Computed values

Compound & Symmetry & Functional & Remark & Volume [Å³ per atom] \\
\hline
ordered TaTe0.75S1.25 & Pm & rev-vdW-DF2 & - & 22 \\
Ca5MnP4 & Cm & DFT-r2SCAN & not the ground state & 24 \\
ordered Ba3Hf1.5Zr0.5O7 & Amm2 & DFT-r2SCAN & - & 16 \\
Sc2Ti2Sn2N & I4/mmm & WC & - & 18 \\
YAgAl & P-62m & PET-MAD-S 1.6 (machine-learned potential) & - & 21 \\
RuCo2Cu2Al5 & Amm2 & HSE12s & doubtful & 13 \\
ordered In0.5GaAl0.5O3 & R-3 & DFT-r2SCAN & - & 10 \\
Co3Ga & I4/mmm & PET-OMat-S (machine-learned potential) & - & 11 \\
Tl2InN3O6 & C2 & rSCAN & - & 16 \\
Ru12AlGa2 & I4/m & PET-OMat-S (machine-learned potential) & - & 14 \\
CaMgCu2P2 & P-3m1 & r2SCAN+D4 & - & 16 \\
V2MoSi & P42/mmc & DFT-PBEsol & - & 13 \\